Task: estimate the HSE06 result for C on O's site next to Ge on Zr's site in monoclinic ZrO2 in P21/c (charge +1, spin 1/2, on the O site with 4 Zr at a mean 2.21 Å, about C1 symmetry, nucleus: O with 1 C at 1.41 Å and 3 Zr at 2.15 to 2.43 Å, 1.41 Å from the atom with the most spin) (remark: this charge is never the stable one).
Answer: Fermi contact hyperfine coupling a$_{iso}$ of ¹⁷O -14.9 MHz, anisotropic ¹⁷O hyperfine coupling constant b (A∥ = a + 2b) -21.9 MHz, ¹⁷O nuclear quadrupole coupling e²Qq/h -7.29 MHz, asymmetry parameter η 0.36, local spin population from Voronoi analysis 0.123 electrons and PAW-sphere s spin population of the atom 0.002 electrons

Q: What does HSE06 give for a substitutional Ru impurity at the Al site in α-alumina in No. 167 (charge -2, spin 1/2, about C1 symmetry, nucleus: O with 4 Al at 1.84 to 2.02 Å, 4.77 Å from the atom with the most spin) (remark: this charge is never the stable one)?
A: The Fermi contact hyperfine coupling a$_{iso}$ of ¹⁷O is -5.74 MHz, the anisotropic ¹⁷O hyperfine coupling constant b (A∥ = a + 2b) is -0.70 MHz, the ¹⁷O nuclear quadrupole coupling e²Qq/h is 3.47 MHz, the asymmetry parameter η is 0.36, the local spin population from Voronoi analysis is 0.005 electrons and the PAW-sphere s spin population of the atom is 0.001 electrons.

Q: What does HSE06 give for a substitutional Sr impurity at the Hf site complexed with a substitutional Ta impurity at the Hf site in m-hafnium oxide (charge 0, spin 1/2, about C1 symmetry, nucleus: O with 2 Hf at 2.03 to 2.09 Å, 1 O at 2.08 Å and 1 Sr at 2.37 Å, with the most spin)?
A: The Fermi contact hyperfine coupling a$_{iso}$ of ¹⁷O is -54.7 MHz, the anisotropic ¹⁷O hyperfine coupling constant b (A∥ = a + 2b) is -89.4 MHz, the ¹⁷O nuclear quadrupole coupling e²Qq/h is -8.91 MHz, the asymmetry parameter η is 0.30, the local spin population from Voronoi analysis is 0.547 electrons and the PAW-sphere s spin population of the atom is 0.010 electrons.

Q: What does DD-PBE0 on HSE06 geometries give for a substitutional C impurity at the O site complexed with a substitutional Si impurity at the Hf site in ordered Hf$_{0.5}$Zr$_{0.5}$O$_2$ in No. 7 (polar orthorhombic phase, Hf and Zr in alternate (001) planes, charge +1, spin 1/2, on the O site with 2 Hf and 1 Zr at a mean 2.11 Å, about C1 symmetry, nucleus: O with 2 Zr at 2.02 to 2.16 Å and 1 Hf at 2.08 Å, 2.78 Å from the atom with the most spin)?
A: The Fermi contact hyperfine coupling a$_{iso}$ of ¹⁷O is -8.74 MHz, the anisotropic ¹⁷O hyperfine coupling constant b (A∥ = a + 2b) is -3.68 MHz, the ¹⁷O nuclear quadrupole coupling e²Qq/h is 1.51 MHz and the local spin population from Voronoi analysis is 0.024 electrons.